First-principles data

Calculations on Ca2InAl2Si3O12F (P2_1/m) with DFT-r2SCAN yield a formation energy per atom of -3.13 eV per atom.

Calculations on Rb5O (P4/mbm) with r2SCAN+rVV10, harmonic yield a r2SCAN frequency of the lowest optical mode at Γ (negative values denote imaginary frequencies) of 9 1/cm, a r2SCAN wavenumber of the highest optical mode at Γ excluding the non-analytical term of 250 1/cm, an ω_min at cell-doubling q-points (r2SCAN, negative if imaginary) of 7 1/cm, a r2SCAN imaginary soft-mode frequency (most negative value, 0 if none) of 0 1/cm, a maximum phonon frequency (r2SCAN) of 250 1/cm and a r2SCAN phonon frequency averaged over all modes of 77 1/cm.

With G0W0 from r2SCAN, we obtain for Na4SnO4 (P-1) a minimum direct gap from r²SCAN-based G₀W₀ of 4.91 eV and a ΔE_g (direct minus fundamental, G0W0 from r²SCAN) of 0.00 eV.

With DFT-r2SCAN, we obtain for a (20-3)-oriented Ge3P5 surface (C2/m) (remark: may be polar) a surface energy per unit area of 0.43 J m⁻².